DFT results

Crystal  Symmetry  System  Method  Remark  Result  experiment
Ge2NPO  Cc  -  AM05  -  theoretical smallest direct gap 2.186 eV  -
(1 1 0) β-HgS surface  F4̄3m, No. 216  t_film = 6.3 Å  WC  doubtful: it includes the strain energy of another functional's geometry  surface energy 0.39 J/m²  -
Y2OTe2  P-6m2  (11-20) surface, 6.0 Å film  HSE06@PBE  -  ionization potential 4.73 eV  -
(0001) 4H-Cu surface  P6₃/mmc, No. 194  t_film = 14.5 Å  GGA-PBEsol  doubtful: the k-mesh, or the interpolation on it, may be too coarse  work function 4.96 eV  Cu (phase not stated): work function = 4.48 eV (approximate, surface state affects value, photoelectric threshold)
SnGeSe4  P2/m  -  PBE+D3(BJ)  -  volume 23.7 Å³ per atom  -
Cs₂TlInF₆  Fm3̄m, No. 225  -  PBEsol+D3(BJ)  -  formation energy -2.69 eV per atom  -
SnGe3  P3m1  (11-20) surface, 8.4 Å film, hydrogen-capped  GGA-PBE  -  surface energy relative to the bulk and H2 molecules 0.314 J/m²  -
ZrO2  P42/nmc  neutral Zr vacancy, 24-atom cell  DFT-LDA  doubtful  net spin moment of the cell 4 μB  -
Mo₂AsP₃  Cm, No. 8  -  LAK  -  density of states within about 0.4 eV of the Fermi level 0.279 states/eV per atom  -
TaNbWSe₄S₂  Cm, No. 8  -  PBE+D3(BJ)  doubtful: the average over energy may be far from the value at the Fermi level itself, and can even change the other way  density of states within about 0.4 eV of the Fermi level 0.382 states/eV per atom  -
W2GeSi3  Cmmm  neutral H interstitial, 24-atom cell, from the pure elements  GGA-PBEsol  -  formation energy 1.23 eV  -
(1 1 0) Hf₂TiC₂O surface  I4/mmm, No. 139  t_film = 9.1 Å  GGA-PBEsol  -  density of states within about 0.2 eV of the Fermi level 0.322 states/eV per atom  -
GeSi₂N₄  Pm, No. 6  Ce_Si (site 1 of 4), 1 out of 8  GGA-PBEsol  doubtful  substitution energy 3.11 eV  -
MoSSe  P6̄m2, No. 187  Sb_Se, biaxial ε_∥ = +2% on (0001), doping level 1/8  revPBE  doubtful: it includes the strain energy of another functional's geometry  substitution energy 1.91 eV  -
A15 Nb₃Bi  -  -  GGA-PBE  -  density of states within about 0.4 eV of the Fermi level 0.602 states/eV per atom; shear modulus (Hill average) 65.61 GPa; Young's modulus (Hill average) 172.9 GPa; elastic constant C11 281.6 GPa; elastic constant C12 96.27 GPa; elastic constant C44 51.92 GPa  -
(112̄0) α-Mg₃Bi₂ surface  -  t_film = 4.7 Å  HSE03  -  electron affinity 3.44 eV  -
B11 TiAg  P4/nmm  (100) surface, 4.3 Å film  r²SCAN  -  work function 3.83 eV  -
In2GaSb3  Cm  Ge substituting for Ga, 1 in 5  SevenNet-0+D3(BJ) (machine-learned potential)  -  substitution energy 0.57 eV  -
VSnS₃Se  P2₁/m, No. 11  free-standing 2D crystal, 1 monolayer  GGA-PBE  -  density of states within about 0.2 eV of the Fermi level 0.470 states/eV per atom; spin polarisation near the Fermi level 57.64 %; largest spin moment on one atom 1.034 μB  -
lautite (CuAsS)  -  (0 0 1)-oriented surface, t_film = 8.1 Å  rSCAN  -  work function 5.07 eV  -
(1 1 0) half-Heusler YNiBi surface  F4̄3m, No. 216  t_film = 13.5 Å  r²SCAN  -  surface energy 1.21 J/m²  -
CoSbS  P213  P substituting for S, 1 in 16  r²SCAN  -  substitution energy 1.02 eV  -
delta-WN  P-6m2  (11-20) surface, 5.7 Å film  GGA-PBE  -  work function 4.42 eV  WN (phase not stated): work function = 5 eV (capacitor top electrode material)
CuSnO₂  P4mm, No. 99  free-standing 2D crystal, 2 layers thick  DFT-LDA  doubtful  work function 4.94 eV  -
Cs₄Ba₃Na₅  Amm2, No. 38  -  MACE-MPA-0 (machine-learned potential)  doubtful: it relaxed to a cell whose proportions differ from the given one's by over 8%  shear modulus (Hill average) 1.54 GPa; Young's modulus (Hill average) 4.12 GPa; highest zone-centre vibration of the computed cell 103.1 cm⁻¹; energy of mixing from CsBa2 and CsNa2 in the P63/mmc structure 21.34 meV/atom  -
CdSbSe₃  -  neutral V_Se in a sheet, 30-atom cell, μ_i = μ_i(pure element)  GGA-PBE  doubtful: it includes the strain energy of another functional's geometry  formation energy -0.35 eV  -
MgZn₃O₄  Pm, No. 6  -  r²SCAN  -  volume 11.9 Å³ per atom  -
Ga₄Te₃S  P3m1, No. 156  neutral V_Ga (site 1 of 4), (0001) biaxial strain ε = -2%, 32-atom cell, relative to the pure elements  r²SCAN  doubtful: it includes the strain energy of another functional's geometry  formation energy 2.00 eV  -
TiSeTe  P3m1, No. 156  free-standing 2D crystal, 2 layers thick  PBE+D3(BJ)  -  density of states within about 0.2 eV of the Fermi level 0.427 states/eV per atom  -
AgBiOCl₂  Cmcm, No. 63  free-standing 2D crystal, 1 monolayer  r2SCAN+rVV10  -  mean electron effective mass 0.47 electron masses  -
(1 0 0) D022 ZrAl₃ surface  -  t_film = 5.9 Å  GGA-PBE  -  density of states within about 0.2 eV of the Fermi level 0.684 states/eV per atom  -
GaAl2N3  Cmc21  neutral N vacancy (site 3 of 3), 48-atom cell  r²SCAN  -  net spin moment of the cell 1 μB; largest spin moment on one atom 0.045 μB  -